Relaxed structures from a DFT study of Al(C2H5)3 adsorbed on Al-terminated Al3Ta(110) precovered with 5.7 Br per nm²

They can include metastable forms and reference structures, such as a clean host or a free molecule. Learned potentials proposed many of the starting structures, and made any amorphous part.

A slab (Al66Br8Ta18), relaxed in rev-vdW-DF2 with the first 48 atoms held:
92
Lattice="10.8783 0 0 -2.7196 12.8247 0 0 0 25" pbc="T T F"
Al 1.36 2.138 6
Al 4.079 2.138 6
Al 6.799 2.138 6
Al 9.518 2.138 6
Al -1.36 6.412 6
Al 1.36 6.412 6
Al 4.079 6.412 6
Al 6.799 6.412 6
Al -1.36 10.687 6
Al 1.36 10.687 6
Al 4.079 10.687 6
Al 6.799 10.687 6
Al 0 0 7.36
Ta 2.72 0 7.36
Al 5.439 0 7.36
Ta 8.159 0 7.36
Ta 0 4.275 7.36
Al 2.72 4.275 7.36
Ta 5.439 4.275 7.36
Al 8.159 4.275 7.36
Al 0 8.55 7.36
Ta 2.72 8.55 7.36
Al 5.439 8.55 7.36
Ta 8.159 8.55 7.36
Al 1.36 2.138 8.72
Al 4.079 2.138 8.72
Al 6.799 2.138 8.72
Al 9.518 2.138 8.72
Al -1.36 6.412 8.72
Al 1.36 6.412 8.72
Al 4.079 6.412 8.72
Al 6.799 6.412 8.72
Al -1.36 10.687 8.72
Al 1.36 10.687 8.72
Al 4.079 10.687 8.72
Al 6.799 10.687 8.72
Ta 0 0 10.079
Al 2.72 0 10.079
Ta 5.439 0 10.079
Al 8.159 0 10.079
Al 0 4.275 10.079
Ta 2.72 4.275 10.079
Al 5.439 4.275 10.079
Ta 8.159 4.275 10.079
Ta 0 8.55 10.079
Al 2.72 8.55 10.079
Ta 5.439 8.55 10.079
Al 8.159 8.55 10.079
Al 1.361 2.127 11.422
Al 4.084 2.126 11.427
Al 6.807 2.134 11.431
Al 9.519 2.133 11.426
Al 1.374 6.4 11.411
Al 6.785 6.428 11.411
Al 9.516 6.417 11.447
Al 1.341 10.673 11.416
Al 4.082 10.683 11.447
Al 6.807 10.697 11.406
Al 4.075 6.413 11.451
Al -1.358 10.688 11.45
Ta 0.009 4.282 12.72
Ta 5.441 4.292 12.746
Ta 2.711 8.541 12.724
Ta 8.151 8.573 12.718
Ta 0.002 12.816 12.749
Ta 5.45 12.818 12.729
Al 0.007 0.004 12.939
Al 2.73 4.295 12.996
Al -0.016 8.53 12.982
Al 5.426 8.577 12.973
Al 2.729 12.808 12.982
Al 8.167 4.296 13.077
Al 1.383 2.139 14.126
Al 4.067 2.13 14.129
Al 6.828 2.105 14.133
Al 9.496 2.118 14.128
Al 1.331 6.42 14.112
Al 6.834 6.447 14.099
Al 1.394 10.673 14.112
Al 6.763 10.705 14.096
Al 9.512 6.425 14.232
Al 4.079 10.695 14.239
Al 4.065 6.456 14.281
Al -1.352 10.678 14.287
Br 0.016 2.055 16.245
Br 5.752 6.89 16.232
Br 0.36 10.187 16.25
Br 7.839 11.022 16.248
Br 5.432 1.975 16.255
Br 2.371 5.922 16.258
Br 9.504 6.414 16.575
Br 4.077 10.692 16.581

A slab (Al66Br8Ta18), relaxed in rev-vdW-DF2 with the first 48 atoms held:
92
Lattice="10.8783 0 0 -2.7196 12.8247 0 0 0 25" pbc="T T F"
Al 1.36 2.138 6
Al 4.079 2.138 6
Al 6.799 2.138 6
Al 9.518 2.138 6
Al -1.36 6.412 6
Al 1.36 6.412 6
Al 4.079 6.412 6
Al 6.799 6.412 6
Al -1.36 10.687 6
Al 1.36 10.687 6
Al 4.079 10.687 6
Al 6.799 10.687 6
Al 0 0 7.36
Ta 2.72 0 7.36
Al 5.439 0 7.36
Ta 8.159 0 7.36
Ta 0 4.275 7.36
Al 2.72 4.275 7.36
Ta 5.439 4.275 7.36
Al 8.159 4.275 7.36
Al 0 8.55 7.36
Ta 2.72 8.55 7.36
Al 5.439 8.55 7.36
Ta 8.159 8.55 7.36
Al 1.36 2.138 8.72
Al 4.079 2.138 8.72
Al 6.799 2.138 8.72
Al 9.518 2.138 8.72
Al -1.36 6.412 8.72
Al 1.36 6.412 8.72
Al 4.079 6.412 8.72
Al 6.799 6.412 8.72
Al -1.36 10.687 8.72
Al 1.36 10.687 8.72
Al 4.079 10.687 8.72
Al 6.799 10.687 8.72
Ta 0 0 10.079
Al 2.72 0 10.079
Ta 5.439 0 10.079
Al 8.159 0 10.079
Al 0 4.275 10.079
Ta 2.72 4.275 10.079
Al 5.439 4.275 10.079
Ta 8.159 4.275 10.079
Ta 0 8.55 10.079
Al 2.72 8.55 10.079
Ta 5.439 8.55 10.079
Al 8.159 8.55 10.079
Al 1.347 2.128 11.411
Al 4.082 2.142 11.447
Al 9.525 2.137 11.449
Al 6.813 2.153 11.412
Al 1.378 6.395 11.415
Al 6.792 6.423 11.407
Al 9.515 6.409 11.45
Al -1.363 10.677 11.427
Al 1.351 10.672 11.433
Al 4.07 10.684 11.425
Al 6.798 10.687 11.421
Al 4.077 6.413 11.45
Ta 2.711 0.006 12.721
Ta 8.156 0.019 12.746
Ta 0.01 4.265 12.723
Ta 5.446 4.299 12.72
Ta 2.715 8.533 12.745
Ta 8.149 8.552 12.731
Al 5.428 8.549 12.932
Al 10.869 0.013 13
Al 2.735 4.254 12.979
Al 8.172 4.303 12.978
Al -0.008 8.538 12.991
Al 5.431 0.027 13.071
Al 1.388 2.136 14.11
Al 6.765 2.176 14.099
Al 1.322 6.399 14.111
Al 6.837 6.43 14.098
Al -1.375 10.682 14.133
Al 1.369 10.684 14.139
Al 4.042 10.661 14.125
Al 6.824 10.662 14.118
Al 4.086 2.15 14.233
Al -1.361 6.423 14.243
Al 9.531 2.182 14.282
Al 4.072 6.401 14.286
Br 7.843 2.612 16.234
Br 2.36 5.906 16.245
Br 5.755 6.766 16.246
Br 5.432 10.642 16.238
Br 0.348 1.649 16.259
Br 0 10.497 16.26
Br 4.092 2.143 16.574
Br 9.516 6.402 16.585

A slab (Al66Br8Ta18), relaxed in rev-vdW-DF2 with the first 48 atoms held:
92
Lattice="10.8783 0 0 -2.7196 12.8247 0 0 0 25" pbc="T T F"
Al 1.36 2.138 6
Al 4.079 2.138 6
Al 6.799 2.138 6
Al 9.518 2.138 6
Al -1.36 6.412 6
Al 1.36 6.412 6
Al 4.079 6.412 6
Al 6.799 6.412 6
Al -1.36 10.687 6
Al 1.36 10.687 6
Al 4.079 10.687 6
Al 6.799 10.687 6
Al 0 0 7.36
Ta 2.72 0 7.36
Al 5.439 0 7.36
Ta 8.159 0 7.36
Ta 0 4.275 7.36
Al 2.72 4.275 7.36
Ta 5.439 4.275 7.36
Al 8.159 4.275 7.36
Al 0 8.55 7.36
Ta 2.72 8.55 7.36
Al 5.439 8.55 7.36
Ta 8.159 8.55 7.36
Al 1.36 2.138 8.72
Al 4.079 2.138 8.72
Al 6.799 2.138 8.72
Al 9.518 2.138 8.72
Al -1.36 6.412 8.72
Al 1.36 6.412 8.72
Al 4.079 6.412 8.72
Al 6.799 6.412 8.72
Al -1.36 10.687 8.72
Al 1.36 10.687 8.72
Al 4.079 10.687 8.72
Al 6.799 10.687 8.72
Ta 0 0 10.079
Al 2.72 0 10.079
Ta 5.439 0 10.079
Al 8.159 0 10.079
Al 0 4.275 10.079
Ta 2.72 4.275 10.079
Al 5.439 4.275 10.079
Ta 8.159 4.275 10.079
Ta 0 8.55 10.079
Al 2.72 8.55 10.079
Ta 5.439 8.55 10.079
Al 8.159 8.55 10.079
Al 1.361 2.145 11.413
Al 4.074 2.145 11.447
Al 6.787 2.133 11.408
Al 1.362 6.417 11.45
Al 4.087 6.417 11.407
Al 9.509 6.407 11.415
Al -1.362 10.678 11.428
Al 1.36 10.684 11.426
Al 4.078 10.681 11.421
Al 6.799 10.676 11.425
Al 9.527 2.133 11.45
Al 6.809 6.404 11.452
Ta 2.715 0.015 12.747
Ta 8.153 0.004 12.718
Ta -0.001 4.287 12.704
Ta 5.439 4.278 12.744
Ta 8.159 8.536 12.745
Ta 2.726 8.554 12.73
Al 5.447 8.558 12.937
Al 5.429 0.005 12.995
Al 2.72 4.303 12.986
Al 8.158 4.256 12.989
Al 0.004 8.525 12.98
Al -0.007 0.041 13.067
Al 6.834 2.124 14.105
Al 1.315 2.205 14.105
Al -1.318 6.378 14.116
Al 4.035 6.444 14.094
Al -1.385 10.671 14.129
Al 1.38 10.658 14.13
Al 4.06 10.679 14.124
Al 6.82 10.685 14.132
Al 9.527 2.172 14.238
Al 1.359 6.41 14.246
Al 4.087 2.151 14.274
Al 6.807 6.425 14.286
Br 2.441 2.56 16.238
Br -0.005 10.537 16.25
Br 5.442 10.586 16.248
Br 5.828 1.666 16.262
Br 8.483 5.959 16.253
Br 5.083 6.722 16.254
Br 9.592 1.995 16.575
Br 1.308 6.513 16.585

A slab (Al66Br8Ta18), relaxed in rev-vdW-DF2 with the first 48 atoms held:
92
Lattice="10.8783 0 0 -2.7196 12.8247 0 0 0 25" pbc="T T F"
Al 1.36 2.138 6
Al 4.079 2.138 6
Al 6.799 2.138 6
Al 9.518 2.138 6
Al -1.36 6.412 6
Al 1.36 6.412 6
Al 4.079 6.412 6
Al 6.799 6.412 6
Al -1.36 10.687 6
Al 1.36 10.687 6
Al 4.079 10.687 6
Al 6.799 10.687 6
Al 0 0 7.36
Ta 2.72 0 7.36
Al 5.439 0 7.36
Ta 8.159 0 7.36
Ta 0 4.275 7.36
Al 2.72 4.275 7.36
Ta 5.439 4.275 7.36
Al 8.159 4.275 7.36
Al 0 8.55 7.36
Ta 2.72 8.55 7.36
Al 5.439 8.55 7.36
Ta 8.159 8.55 7.36
Al 1.36 2.138 8.72
Al 4.079 2.138 8.72
Al 6.799 2.138 8.72
Al 9.518 2.138 8.72
Al -1.36 6.412 8.72
Al 1.36 6.412 8.72
Al 4.079 6.412 8.72
Al 6.799 6.412 8.72
Al -1.36 10.687 8.72
Al 1.36 10.687 8.72
Al 4.079 10.687 8.72
Al 6.799 10.687 8.72
Ta 0 0 10.079
Al 2.72 0 10.079
Ta 5.439 0 10.079
Al 8.159 0 10.079
Al 0 4.275 10.079
Ta 2.72 4.275 10.079
Al 5.439 4.275 10.079
Ta 8.159 4.275 10.079
Ta 0 8.55 10.079
Al 2.72 8.55 10.079
Ta 5.439 8.55 10.079
Al 8.159 8.55 10.079
Al 4.072 2.142 11.406
Al 6.799 2.141 11.449
Al 9.529 2.13 11.415
Al 1.357 6.407 11.421
Al 4.087 6.413 11.424
Al 6.798 6.403 11.428
Al 9.51 6.395 11.427
Al -1.348 10.681 11.41
Al 1.366 10.695 11.447
Al 4.077 10.695 11.412
Al 1.35 2.132 11.454
Al 6.791 10.683 11.451
Ta 2.72 0.003 12.745
Ta 8.16 0.011 12.702
Ta -0.003 4.267 12.749
Ta 5.432 4.273 12.727
Ta 2.721 8.568 12.746
Ta 8.164 8.551 12.718
Al 2.713 4.277 12.929
Al 5.439 0.028 12.982
Al 8.15 4.254 12.99
Al 0.008 8.563 12.991
Al 8.159 12.806 12.992
Al 5.446 8.584 13.071
Al 9.475 2.104 14.116
Al 4.12 2.165 14.094
Al -1.351 6.416 14.131
Al 1.334 6.396 14.123
Al 4.111 6.383 14.12
Al 6.779 6.398 14.135
Al -1.396 10.677 14.109
Al 4.125 10.752 14.105
Al 6.8 2.132 14.243
Al 6.791 10.716 14.239
Al 1.347 2.148 14.287
Al 1.35 10.706 14.273
Br 2.706 6.351 16.241
Br 2.99 11.101 16.236
Br -0.331 1.682 16.254
Br 3.064 2.47 16.25
Br 8.17 6.227 16.253
Br -0.396 10.22 16.267
Br 6.834 2.22 16.581
Br 6.714 10.535 16.575

A slab (Al67Br8C6H15Ta18), relaxed in rev-vdW-DF2 with the first 48 atoms held:
114
Lattice="10.8783 0 0 -2.7196 12.8247 0 0 0 27.5" pbc="T T F"
Al 1.36 2.138 6
Al 4.079 2.138 6
Al 6.799 2.138 6
Al 9.518 2.138 6
Al -1.36 6.412 6
Al 1.36 6.412 6
Al 4.079 6.412 6
Al 6.799 6.412 6
Al -1.36 10.687 6
Al 1.36 10.687 6
Al 4.079 10.687 6
Al 6.799 10.687 6
Al 0 0 7.36
Ta 2.72 0 7.36
Al 5.439 0 7.36
Ta 8.159 0 7.36
Ta 0 4.275 7.36
Al 2.72 4.275 7.36
Ta 5.439 4.275 7.36
Al 8.159 4.275 7.36
Al 0 8.55 7.36
Ta 2.72 8.55 7.36
Al 5.439 8.55 7.36
Ta 8.159 8.55 7.36
Al 1.36 2.138 8.72
Al 4.079 2.138 8.72
Al 6.799 2.138 8.72
Al 9.518 2.138 8.72
Al -1.36 6.412 8.72
Al 1.36 6.412 8.72
Al 4.079 6.412 8.72
Al 6.799 6.412 8.72
Al -1.36 10.687 8.72
Al 1.36 10.687 8.72
Al 4.079 10.687 8.72
Al 6.799 10.687 8.72
Ta 0 0 10.079
Al 2.72 0 10.079
Ta 5.439 0 10.079
Al 8.159 0 10.079
Al 0 4.275 10.079
Ta 2.72 4.275 10.079
Al 5.439 4.275 10.079
Ta 8.159 4.275 10.079
Ta 0 8.55 10.079
Al 2.72 8.55 10.079
Ta 5.439 8.55 10.079
Al 8.159 8.55 10.079
Al 1.345 2.128 11.41
Al 4.081 2.144 11.445
Al 9.524 2.135 11.446
Al 6.813 2.153 11.409
Al 1.378 6.393 11.416
Al 4.078 6.413 11.448
Al 6.792 6.423 11.409
Al 9.513 6.405 11.447
Al -1.363 10.677 11.427
Al 1.352 10.675 11.427
Al 4.071 10.685 11.422
Al 6.8 10.686 11.424
Ta 2.71 0.016 12.716
Ta 8.157 0.018 12.743
Ta 0.004 4.258 12.724
Ta 5.445 4.298 12.72
Ta 2.716 8.534 12.739
Ta 8.155 8.55 12.748
Al 5.431 8.55 12.931
Al 10.869 0.013 12.997
Al 2.731 4.252 12.977
Al 8.17 4.295 12.978
Al -0.003 8.544 13.011
Al 5.43 0.028 13.064
Al 1.383 2.138 14.114
Al 6.759 2.172 14.095
Al 1.315 6.405 14.104
Al 6.836 6.427 14.098
Al -1.371 10.694 14.131
Al 1.383 10.683 14.119
Al 4.039 10.662 14.115
Al 6.826 10.66 14.128
Al 4.083 2.151 14.232
Al 9.516 6.417 14.223
Al 9.523 2.171 14.281
Al 4.061 6.406 14.276
Br 7.813 2.51 16.25
Br 2.333 5.904 16.241
Br 5.716 6.758 16.233
Br 0.058 10.645 16.238
Br 5.386 10.667 16.221
Br 0.339 1.638 16.259
Br 4.06 2.18 16.574
Br 9.451 5.951 16.603
H 8.346 9.263 16.944
H 0.834 8.2 17.917
C 8.138 9.108 18.021
H 7.092 8.757 18.067
H 7.635 11.237 18.374
H 7.104 5.251 18.691
Al -1.547 7.667 18.71
C 8.271 10.434 18.789
H -1.573 10.815 18.785
C 0.403 8.029 18.92
H 1.09 5.957 19.154
H 0.51 8.994 19.452
C 7.143 5.803 19.644
H 6.421 6.633 19.565
C 1.186 6.934 19.655
H 2.265 7.157 19.719
H 7.981 10.318 19.845
C 8.558 6.304 19.947
H 9.263 5.457 20.021
H 6.763 5.122 20.424
H 0.823 6.798 20.686
H 8.582 6.791 20.943

A slab (Al67Br8C6H15Ta18), relaxed in rev-vdW-DF2 with the first 48 atoms held:
114
Lattice="10.8783 0 0 -2.7196 12.8247 0 0 0 27.5" pbc="T T F"
Al 1.36 2.138 6
Al 4.079 2.138 6
Al 6.799 2.138 6
Al 9.518 2.138 6
Al -1.36 6.412 6
Al 1.36 6.412 6
Al 4.079 6.412 6
Al 6.799 6.412 6
Al -1.36 10.687 6
Al 1.36 10.687 6
Al 4.079 10.687 6
Al 6.799 10.687 6
Al 0 0 7.36
Ta 2.72 0 7.36
Al 5.439 0 7.36
Ta 8.159 0 7.36
Ta 0 4.275 7.36
Al 2.72 4.275 7.36
Ta 5.439 4.275 7.36
Al 8.159 4.275 7.36
Al 0 8.55 7.36
Ta 2.72 8.55 7.36
Al 5.439 8.55 7.36
Ta 8.159 8.55 7.36
Al 1.36 2.138 8.72
Al 4.079 2.138 8.72
Al 6.799 2.138 8.72
Al 9.518 2.138 8.72
Al -1.36 6.412 8.72
Al 1.36 6.412 8.72
Al 4.079 6.412 8.72
Al 6.799 6.412 8.72
Al -1.36 10.687 8.72
Al 1.36 10.687 8.72
Al 4.079 10.687 8.72
Al 6.799 10.687 8.72
Ta 0 0 10.079
Al 2.72 0 10.079
Ta 5.439 0 10.079
Al 8.159 0 10.079
Al 0 4.275 10.079
Ta 2.72 4.275 10.079
Al 5.439 4.275 10.079
Ta 8.159 4.275 10.079
Ta 0 8.55 10.079
Al 2.72 8.55 10.079
Ta 5.439 8.55 10.079
Al 8.159 8.55 10.079
Al 1.356 2.146 11.438
Al 4.083 2.138 11.383
Al 6.79 2.141 11.371
Al -1.349 6.429 11.424
Al 1.382 6.418 11.407
Al 4.095 6.415 11.421
Al 6.804 6.419 11.424
Al -1.347 10.692 11.41
Al 4.054 10.658 11.435
Al 6.793 10.683 11.423
Al 9.515 2.144 11.453
Al 1.357 10.659 11.572
Ta 0.003 4.305 12.726
Ta 8.183 8.553 12.735
Ta 5.421 12.812 12.716
Ta 2.704 0.012 12.794
Ta 5.451 4.296 12.823
Ta 2.761 8.493 12.785
Al 0.009 8.526 12.892
Al 5.471 8.568 12.938
Al 2.705 12.762 12.904
Al 2.706 4.298 12.996
Al 8.189 4.279 13.025
Al 10.855 0.034 13.099
Al 6.908 2.037 13.951
Al 3.955 2.094 13.972
Al 1.311 2.223 14.139
Al 1.355 6.391 14.121
Al 9.51 6.43 14.143
Al 4.091 6.45 14.135
Al 6.839 6.487 14.142
Al -1.356 10.667 14.076
Al 6.901 10.662 14.134
Al 4.255 10.759 14.138
Al 9.535 2.153 14.209
Al 0.808 12.024 15.213
Br 2.348 9.74 15.289
Br 5.483 3.214 15.617
H 0.688 3.231 16.073
H 2.943 4.313 16.297
Br 0.036 6.72 16.279
Br 5.423 6.745 16.284
Br 5.76 10.573 16.314
H 1.819 1.83 16.444
Br -0.916 10.667 16.523
Br 8.912 2.128 16.629
C 1.405 2.798 16.802
Br 4.678 0.067 17.036
C 2.473 3.824 17.173
H 3.278 3.366 17.767
H 2.036 4.634 17.778
H 8.194 12.581 18.119
Al 0.079 2.311 18.268
H -0.55 4.754 18.733
C 0.125 0.463 18.963
H 2.311 0.294 19.168
C -0.45 3.862 19.378
H 8.273 3.471 19.529
H 10.109 0.286 19.588
C 1.399 0.153 19.771
H 0.385 4.095 20.067
H -1.299 11.938 20.14
C 9.138 3.651 20.188
H 1.493 0.807 20.654
H 8.888 4.522 20.816
H 9.215 2.781 20.858

A slab (Al67Br8C6H15Ta18), relaxed in rev-vdW-DF2 with the first 48 atoms held:
114
Lattice="10.8783 0 0 -2.7196 12.8247 0 0 0 27.5" pbc="T T F"
Al 1.36 2.138 6
Al 4.079 2.138 6
Al 6.799 2.138 6
Al 9.518 2.138 6
Al -1.36 6.412 6
Al 1.36 6.412 6
Al 4.079 6.412 6
Al 6.799 6.412 6
Al -1.36 10.687 6
Al 1.36 10.687 6
Al 4.079 10.687 6
Al 6.799 10.687 6
Al 0 0 7.36
Ta 2.72 0 7.36
Al 5.439 0 7.36
Ta 8.159 0 7.36
Ta 0 4.275 7.36
Al 2.72 4.275 7.36
Ta 5.439 4.275 7.36
Al 8.159 4.275 7.36
Al 0 8.55 7.36
Ta 2.72 8.55 7.36
Al 5.439 8.55 7.36
Ta 8.159 8.55 7.36
Al 1.36 2.138 8.72
Al 4.079 2.138 8.72
Al 6.799 2.138 8.72
Al 9.518 2.138 8.72
Al -1.36 6.412 8.72
Al 1.36 6.412 8.72
Al 4.079 6.412 8.72
Al 6.799 6.412 8.72
Al -1.36 10.687 8.72
Al 1.36 10.687 8.72
Al 4.079 10.687 8.72
Al 6.799 10.687 8.72
Ta 0 0 10.079
Al 2.72 0 10.079
Ta 5.439 0 10.079
Al 8.159 0 10.079
Al 0 4.275 10.079
Ta 2.72 4.275 10.079
Al 5.439 4.275 10.079
Ta 8.159 4.275 10.079
Ta 0 8.55 10.079
Al 2.72 8.55 10.079
Ta 5.439 8.55 10.079
Al 8.159 8.55 10.079
Al 1.352 2.148 11.429
Al 4.082 2.144 11.387
Al 6.791 2.146 11.399
Al 9.514 2.146 11.429
Al -1.337 6.429 11.412
Al 1.377 6.413 11.426
Al 4.085 6.399 11.413
Al 6.808 6.409 11.443
Al 4.059 10.649 11.439
Al -1.347 10.693 11.409
Al 6.787 10.674 11.423
Al 1.36 10.666 11.576
Ta 8.19 8.553 12.706
Ta 5.421 12.798 12.744
Ta 2.704 0.031 12.807
Ta -0.002 4.32 12.768
Ta 5.446 4.302 12.837
Ta 2.756 8.475 12.76
Al 2.704 4.316 12.945
Al 0.017 8.545 12.878
Al 2.712 12.781 12.914
Al 8.172 4.333 13.037
Al 5.479 8.528 12.965
Al 8.138 12.803 13.033
Al 3.966 2.111 13.983
Al 6.93 2.067 14.005
Al 9.532 2.12 14.063
Al 1.291 2.179 14.098
Al 4.111 6.439 14.134
Al -1.371 6.472 14.118
Al 6.894 10.625 14.134
Al -1.35 10.661 14.082
Al 4.231 10.725 14.139
Al 1.364 6.414 14.239
Al 6.848 6.505 14.24
Br 2.302 9.703 15.25
Al 0.848 12.022 15.212
Br 5.442 3.258 15.647
H 7.716 12.753 16.099
Br -0.205 7.048 16.213
H 2.358 3.224 16.271
Br 3.151 5.988 16.316
Br 5.667 10.25 16.261
Br -0.899 10.752 16.546
H 8.864 0.534 16.63
H 9 4.44 16.577
Br 6.836 6.536 16.597
Al -0.213 2.483 16.705
C 9.947 0.611 16.816
H 2.227 1.541 16.825
C 1.788 2.548 16.936
Br 2.13 12.81 16.996
C 9.458 3.887 17.415
H 7.785 2.506 17.82
H -0.84 4.648 17.963
C 10.272 0.162 18.256
C 8.34 3.325 18.309
C 2.022 3.038 18.387
H 7.2 11.956 18.437
H 0.478 0.167 18.455
H 1.667 4.071 18.525
H 3.094 3.017 18.642
H 7.604 4.104 18.569
H 9.789 0.803 19.01
H 1.5 2.407 19.123
H 8.734 2.921 19.255

A slab (Al67Br8C6H15Ta18), relaxed in rev-vdW-DF2 with the first 48 atoms held:
114
Lattice="10.8783 0 0 -2.7196 12.8247 0 0 0 27.5" pbc="T T F"
Al 1.36 2.138 6
Al 4.079 2.138 6
Al 6.799 2.138 6
Al 9.518 2.138 6
Al -1.36 6.412 6
Al 1.36 6.412 6
Al 4.079 6.412 6
Al 6.799 6.412 6
Al -1.36 10.687 6
Al 1.36 10.687 6
Al 4.079 10.687 6
Al 6.799 10.687 6
Al 0 0 7.36
Ta 2.72 0 7.36
Al 5.439 0 7.36
Ta 8.159 0 7.36
Ta 0 4.275 7.36
Al 2.72 4.275 7.36
Ta 5.439 4.275 7.36
Al 8.159 4.275 7.36
Al 0 8.55 7.36
Ta 2.72 8.55 7.36
Al 5.439 8.55 7.36
Ta 8.159 8.55 7.36
Al 1.36 2.138 8.72
Al 4.079 2.138 8.72
Al 6.799 2.138 8.72
Al 9.518 2.138 8.72
Al -1.36 6.412 8.72
Al 1.36 6.412 8.72
Al 4.079 6.412 8.72
Al 6.799 6.412 8.72
Al -1.36 10.687 8.72
Al 1.36 10.687 8.72
Al 4.079 10.687 8.72
Al 6.799 10.687 8.72
Ta 0 0 10.079
Al 2.72 0 10.079
Ta 5.439 0 10.079
Al 8.159 0 10.079
Al 0 4.275 10.079
Ta 2.72 4.275 10.079
Al 5.439 4.275 10.079
Ta 8.159 4.275 10.079
Ta 0 8.55 10.079
Al 2.72 8.55 10.079
Ta 5.439 8.55 10.079
Al 8.159 8.55 10.079
Al 4.085 2.142 11.432
Al 6.802 2.149 11.407
Al 9.517 2.145 11.395
Al 1.365 6.405 11.419
Al 4.079 6.398 11.426
Al 6.799 6.404 11.391
Al -1.357 10.692 11.438
Al 1.354 10.691 11.417
Al 4.074 10.695 11.434
Al 6.797 10.693 11.412
Al 1.354 2.132 11.473
Al -1.356 6.415 11.461
Ta 2.724 0.001 12.711
Ta 0.001 4.267 12.723
Ta 2.714 8.576 12.729
Ta 8.156 8.575 12.716
Ta 5.432 12.821 12.742
Ta 5.448 4.256 12.848
Al 8.183 4.308 12.928
Al 5.424 8.573 12.932
Al 2.72 12.816 12.949
Al 0.002 0.004 13.022
Al 2.7 4.203 13.039
Al -0.011 8.555 13.092
Al 6.927 6.554 13.987
Al 6.812 2.1 14.128
Al 9.541 2.189 14.056
Al 1.283 6.368 14.103
Al 3.957 6.502 14.114
Al 1.306 10.725 14.104
Al 6.838 10.671 14.106
Al 4.054 2.049 14.184
Al -1.361 10.726 14.18
Al 1.333 2.061 14.295
Al -1.335 6.385 14.267
Al 4.075 10.686 14.26
Br 5.663 5.299 15.668
H 0.177 0.975 16.231
Br 8.227 2.426 16.207
Br 5.786 10.123 16.247
C 1.078 1.615 16.318
Br 2.389 6.392 16.292
Br 2.398 11.009 16.273
H 2.029 1.051 16.422
Br 4.578 1.958 16.511
Br 9.313 6.371 16.617
H 0.153 3.522 16.837
Br -1.39 10.7 16.751
C 0.932 2.845 17.221
H 1.877 3.406 17.239
H 6.624 12.709 17.76
Al 1.012 0.022 18.021
H 0.664 2.624 18.27
H 0.788 12.751 18.538
C 10.018 0 18.625
H 9.765 0.979 19.071
C 2.613 0.119 19.153
H 7.25 10.707 19.216
H 3.006 2.268 19.359
C 7.038 11.7 19.644
H -0.194 12.065 19.822
C 2.809 1.391 19.994
H 5.989 11.688 19.98
H 7.665 11.806 20.543
H 1.923 1.624 20.606
H 3.662 1.295 20.684

A slab (Al67Br8C6H15Ta18), relaxed in rev-vdW-DF2 with the first 48 atoms held:
114
Lattice="10.8783 0 0 -2.7196 12.8247 0 0 0 27.5" pbc="T T F"
Al 1.36 2.138 6
Al 4.079 2.138 6
Al 6.799 2.138 6
Al 9.518 2.138 6
Al -1.36 6.412 6
Al 1.36 6.412 6
Al 4.079 6.412 6
Al 6.799 6.412 6
Al -1.36 10.687 6
Al 1.36 10.687 6
Al 4.079 10.687 6
Al 6.799 10.687 6
Al 0 0 7.36
Ta 2.72 0 7.36
Al 5.439 0 7.36
Ta 8.159 0 7.36
Ta 0 4.275 7.36
Al 2.72 4.275 7.36
Ta 5.439 4.275 7.36
Al 8.159 4.275 7.36
Al 0 8.55 7.36
Ta 2.72 8.55 7.36
Al 5.439 8.55 7.36
Ta 8.159 8.55 7.36
Al 1.36 2.138 8.72
Al 4.079 2.138 8.72
Al 6.799 2.138 8.72
Al 9.518 2.138 8.72
Al -1.36 6.412 8.72
Al 1.36 6.412 8.72
Al 4.079 6.412 8.72
Al 6.799 6.412 8.72
Al -1.36 10.687 8.72
Al 1.36 10.687 8.72
Al 4.079 10.687 8.72
Al 6.799 10.687 8.72
Ta 0 0 10.079
Al 2.72 0 10.079
Ta 5.439 0 10.079
Al 8.159 0 10.079
Al 0 4.275 10.079
Ta 2.72 4.275 10.079
Al 5.439 4.275 10.079
Ta 8.159 4.275 10.079
Ta 0 8.55 10.079
Al 2.72 8.55 10.079
Ta 5.439 8.55 10.079
Al 8.159 8.55 10.079
Al 1.352 2.148 11.428
Al 4.082 2.144 11.387
Al 6.791 2.146 11.399
Al 9.514 2.146 11.43
Al -1.337 6.429 11.413
Al 1.377 6.413 11.427
Al 4.085 6.399 11.413
Al 6.808 6.409 11.443
Al 4.059 10.649 11.438
Al -1.347 10.693 11.409
Al 6.787 10.674 11.423
Al 1.36 10.666 11.576
Ta 8.19 8.553 12.706
Ta 5.421 12.797 12.743
Ta 2.704 0.031 12.807
Ta -0.002 4.32 12.769
Ta 5.446 4.302 12.837
Ta 2.756 8.475 12.76
Al 2.704 4.316 12.944
Al 0.017 8.546 12.878
Al 2.712 12.78 12.914
Al 8.171 4.332 13.038
Al 5.478 8.528 12.965
Al 8.137 12.802 13.032
Al 3.966 2.111 13.983
Al 6.929 2.066 14.004
Al 9.531 2.118 14.066
Al 1.29 2.178 14.096
Al 4.111 6.438 14.134
Al -1.371 6.473 14.118
Al 6.894 10.625 14.133
Al -1.351 10.662 14.082
Al 4.229 10.725 14.139
Al 1.364 6.414 14.241
Al 6.848 6.505 14.24
Br 2.299 9.703 15.25
Al 0.846 12.023 15.212
Br 5.443 3.258 15.648
H 7.683 12.765 16.095
Br -0.206 7.058 16.211
H 2.36 3.204 16.271
Br 3.143 5.98 16.313
Br 5.667 10.252 16.262
Br -0.906 10.762 16.548
H 8.836 0.562 16.624
H 9.011 4.462 16.592
Br 6.83 6.538 16.597
Al -0.217 2.495 16.706
C 9.92 0.63 16.808
H 2.211 1.521 16.82
C 1.785 2.533 16.936
Br 2.132 12.808 16.995
C 9.47 3.906 17.427
H 7.786 2.54 17.842
H -0.82 4.663 17.972
C 10.243 0.186 18.251
C 8.351 3.353 18.328
H 0.448 0.176 18.447
C 2.034 3.017 18.387
H 7.155 11.987 18.439
H 1.692 4.053 18.53
H 3.108 2.983 18.634
H 7.624 4.139 18.591
H 9.77 0.838 19.003
H 1.51 2.389 19.125
H 8.747 2.946 19.271
